monoclinic HfO$_{2}$ in P2$_{1}$/c, V$_{Hf}$, charge +1, spin 1/2, about C1 symmetry, nucleus: Hf with 7 O at 2.01 to 2.36 Å, 2.1 Å from the atom with the most spin by hybrid DFT (HSE06) (remark: a lower, rearranged state exists; the state is in doubt; the isotropic part lacks core polarization) => A$_{iso}$(¹⁷⁷Hf) -33.8 MHz, ¹⁷⁷Hf anisotropic hyperfine parameter b (A∥ = a + 2b) 1.01 MHz